Simulation summary

## ZrFe2SiC (space group Cmcm)
r2SCAN results
energy of formation: -0.4 eV/atom

## La4Ir2I3 (space group P-3m1)
r2SCAN+rVV10 results
energy of formation: -1.3 eV/atom

## Na2Ga2S3 (space group C2/m)
r2SCAN+rVV10 results
energy of formation: -1.1 eV/atom

## TlLu7Y8O16(O2)8 (space group Cm)
r2SCAN results
energy of formation: -3.0 eV/atom

## CrUO4 (space group Pbcn)
HSE06 results
energy of formation: -3.1 eV/atom

## CaZn7Sn8As16 (space group I-4)
HSEsol results
energy of formation: -0.3 eV/atom

## Pt3ZnB (space group P-62m)
r2SCAN results
energy of formation: -0.3 eV/atom

## Ca7PbHf12O32 (space group Cm)
r2SCAN results
energy of formation: -3.5 eV/atom

## LaRhGe2 (space group Cmcm)
r2SCAN results
energy of formation: -0.9 eV/atom

## Hf2IrN2 (space group P-3m1)
r2SCAN results
energy of formation: -1.1 eV/atom

## HfRuB2 (space group Pnma)
r2SCAN results
energy of formation: -0.8 eV/atom

## AgNb14O36 (space group Immm)
r2SCAN results
energy of formation: -2.8 eV/atom

## PtCu24Al7 (space group Imm2)
r2SCAN results
energy of formation: -0.2 eV/atom

## Gd3AsS2 (space group P-3m1)
r2SCAN+rVV10 results
energy of formation: -2.1 eV/atom

## LaY3Mn4Si4 (space group P4mm)
r2SCAN results
energy of formation: -0.6 eV/atom

## CaGe(PO4)2 (space group C2/c)
r2SCAN results
energy of formation: -2.5 eV/atom

## Na3Mg2In3 (space group P-62m)
r2SCAN+rVV10 results
energy of formation: -0.1 eV/atom

## Y5Ir2O12 (space group C2/m)
r2SCAN results
energy of formation: -2.9 eV/atom

## K8Pb3MgCl16 (space group C2/m)
r2SCAN+rVV10 results
energy of formation: -2.0 eV/atom

## Fe2P-type Pt2Ge (space group P-62m)
r2SCAN+rVV10 results
energy of formation: -0.4 eV/atom

## Sr15CuGe16O48 (space group I4mm)
r2SCAN results
energy of formation: -2.3 eV/atom

## PrCuGe (space group P-6m2)
r2SCAN results
energy of formation: -0.7 eV/atom

## V4Mo3Al (space group P4/mmm)
r2SCAN results
energy of formation: -0.2 eV/atom

## Ge2Te3 (space group P-31m)
rev-vdW-DF2 results
energy of formation: 0.0 eV/atom